Simulation summary

PET-OMat-S+D3(BJ) (machine-learned potential) run on Ga2In4TeSe5 (Cm, No. 8) (remark: without LO-TO splitting) finished: highest-frequency Γ mode without LO–TO splitting = 249 cm-1
MACE-MPA-0 (machine-learned potential) run on Ni2AlAs (Pmc21) (remark: without LO-TO splitting) finished: highest-frequency Γ mode without LO–TO splitting = 309 cm-1
MACE-MPA-0 (machine-learned potential) run on Zn5MgO6 (P31m, No. 157) (remark: without LO-TO splitting) finished: highest-frequency Γ mode without LO–TO splitting = 506 cm-1